DFT results

C16H12O2 (space group P21) by r2SCANh -> calculated minimum vertical band gap 3.653 eV
monoclinic intermetallic Fr$_3$CuAg$_2$Bi$_2$ (space group #12), with the lattice vectors of Fr$_3$CuAg$_2$Sb$_2$ by rev-vdW-DF2 -> calculated minimum vertical band gap 1.196 eV
monoclinic Zn$_4$Cd$_2$Mg$_6$Te$_3$S$_9$ (space group #6) by HSE06 -> calculated minimum vertical band gap 1.443 eV, optical transition energy (median) 6.730 eV
trigonal cesium lithium zirconium fluoride CsLiZrF$_6$ (space group #149), (0001) plane strained biaxially by +3% by evGW0@r2SCAN -> calculated minimum vertical band gap 11.12 eV